DFT results

We ran DFT-LDA on a free-standing 2D crystal of monoclinic AsP3 (space group Pm) (2 monolayers) (remark: doubtful) and found that its ionization potential is 5.21 eV.

When the point defect Sn_Ga in a sheet of AlGaSe3 (1 of 6 replaced) is calculated with HSE06 hybrid DFT, the ionization potential is 6.21 eV.

We ran HSE06 hybrid DFT on a (1 0 0)-oriented surface of tetragonal BaCuFS (space group P4/nmm) (16.1 Å thick film) and found that its ionization potential is 3.98 eV.

When a (0 1 0)-oriented surface of monoclinic PSbSnZn (space group Cc) (12.7 Å thick film) is calculated with TM, the ionization potential is 4.81 eV.